DFT results

WC predicts that a (11-20)-oriented surface of ordered Ta0.5Nb0.5C in R-3m, #166 (film 4.7 angstroms in thickness) has a density of electronic states g(E) within roughly 0.2 eV on either side of the Fermi level of 0.566 states/eV per atom.
PBE gives a (001) film of WSi2 (about 12 Å thick, with Ge for the outermost Si) a density of electronic states g(E) within roughly 0.2 eV on either side of the Fermi level of 0.607 states/eV per atom.
PBEsol predicts that a (0 1 0)-oriented surface of ordered W0.6Mo0.4 in Fmmm, #69 (film 4.5 angstroms in thickness) has a density of electronic states g(E) within roughly 0.2 eV on either side of the Fermi level of 0.924 states/eV per atom.
PBE predicts that a (11-20)-oriented surface of WC-type CTa (film 6.0 angstroms in thickness) has a density of electronic states g(E) within roughly 0.2 eV on either side of the Fermi level of 0.485 states/eV per atom.